Computed values

Ba7PbBi2O2 (space group I4/mmm) by r2SCAN => net moment 0.00 μB per atom
Y3Pt4Ge6 (yttrium platinum germanide) (space group No. 11) by r2SCAN => shear modulus 41 GPa, Young's modulus 111 GPa
K2AsH (space group Cmcm) by r2SCAN => net moment 0.00 μB per atom
Sr2AuSb (strontium gold antimonide) (space group No. 225) by G₀W₀@r2SCAN (with r2SCAN's spin-orbit coupling added) => theoretical least direct gap by G0W0 with spin-orbit coupling 0.80 eV, theoretical excess of the least direct gap over the band gap by G0W0 with spin-orbit coupling 0.00 eV